Computed values

## NaBrF2 [R-3m, rhombohedral], -3.6% equibiaxial strain in (0001)
HSE06+BSE results
ground-state direct-exciton binding energy: 2.406 eV

## Tl4MoS4 [P-43m, cubic]
PBEsol results
D_calc: 7.187 g/cc
average nearest-neighbour interatomic distance: 2.660 Å
lattice parameter a: 6.220 Å
mean bond length between the Tl site and its 7 nearest neighbours: 3.203 Å

## CsNaZnS2 [C2/c]
vdW-DF2 results
hole effective mass mh* harmonically averaged over directions: 0.822 m0

## CsCoCl3 [P63/mmc], +2.25% biaxial strain in the (0001) plane, other dimensions held
PBEsol results
net magnetic moment μ: 0.60 Bohr magnetons per atom

## Fe5CoPd4 [Cmmm]
EAM (force field) results
atomic volume: 13.0 Å³ per atom

## CuAs2O4 [P42/mbc], -1.5% biaxial strain in the (110) plane
rev-vdW-DF2 results
remark: doubtful
CBM effective mass: 2.31 m0

## NaCu2VTe4 [P-42m, tetragonal]
r²SCAN results
formation enthalpy: -0.43 eV atom⁻¹

## Ta3Cr2Rh [P4/mmm]
SevenNet-l3i5 (machine-learned potential) results
C44: 18.02 GPa
Poisson's ratio (Voigt–Reuss–Hill average): 0.443
polycrystalline longitudinal elastic wave velocity vl: 4.316 km/s
shear sound speed (polycrystalline): 1.380 km/s
θD^el: 188.4 K

## Sr2HfNiO6 [P4/mmm], -2.25% biaxial strain in the (110) plane
PBEsol+DMFT results
theoretical band-gap energy: 0.00 eV

## CsNaO2 [C2/c, monoclinic]
evGW0@r2SCAN results
theoretical band-gap energy: 4.44 eV

## Be3Zn3S4Te2 [P3m1, trigonal], -0.75% equibiaxial strain in (0001)
r2SCANh results
theoretical band-gap energy: 2.42 eV

## LiCrSe2 [P-3m1, trigonal]
HSE06 results
maximum local spin moment: 3.112 Bohr magnetons

## Y2Ag2MgGa2 [P1, triclinic], Cm ordering
HSE03+SOC results
DOS near EF (about ±0.4 eV): 0.499 states/eV per atom

## TaTiSe4 [P-3m1, trigonal]
HSE06+D3(BJ) results
theoretical band-gap energy: 0.00 eV

## ZrMnCoSn [F-43m]
HISS results
theoretical band-gap energy: 1.29 eV

## Ti2NbSb [P4/mmm, tetragonal], using the Hf2NbSb cell parameters
r²SCAN results
DOS near EF (about ±0.2 eV): 0.895 states/eV per atom
Fermi-surface average of vF: 2.883 10⁵ m/s

## Y2Sn3Si2 [C2/m, monoclinic]
r²SCAN results
atomic volume: 23.5 Å³ per atom

## C16H11IO [P1, triclinic]
r2SCAN+D3(BJ) results
formation enthalpy: -0.08 eV atom⁻¹

## Hf2ZrTiN4 [Pmmm]
r²SCAN results
atomic volume: 11.2 Å³ per atom

## In3TiSn2O6 [C2/c, monoclinic]
PBEsol results
DOS near EF (about ±0.4 eV): 0.234 states/eV per atom
highest Γ-point phonon frequency of the simulation cell: 583.1 cm^-1
energy relative to the C2/m ordering with 67% unlike pairs: -20.88 meV/atom

## Ti4CoAu3 [P4/mmm, tetragonal]
PBEsol results
atomic volume: 15.4 Å³ per atom

## rubidium hydrogen selenide [P21/m, monoclinic]
BEEF-vdW results
CBM effective mass: 0.37 m0

## Ni9AlSn2 [P4/mmm, tetragonal]
PBEsol results
theoretical band-gap energy: 0.00 eV

## TiMnFePt [F-43m, cubic], +0.75% equibiaxial strain in (001)
r²SCAN results
remark: doubtful
half-trace of the in-plane stress tensor (compression negative): 1.138 GPa